Calculated properties

According to r2SCAN, V_O–H complex near the a-SiO₂/a-InGaZnO₄ interface, model 2 (6.4 Å into the a-InGaZnO₄ from interface 2) (remark: one site in one model; includes a wider rearrangement of the stack; a lower structure may be missing; the passivant doesn't stay bonded at the defect; not checked against measurements) has an EB, positive when bound, relative to interstitial H 5.0 Å deep in amorphous InGaZnO₄, EF = E_VBM of amorphous InGaZnO₄ of 0.00 eV, an energy to release H to an interstitial site 5.0 Å into amorphous InGaZnO₄, Fermi level at mid-gap of amorphous InGaZnO₄ of 0.00 eV and a H binding energy relative to interstitial H 5.0 Å into a-InGaZnO₄, positive if bound, EF at the CBM of a-InGaZnO₄ of 0.00 eV.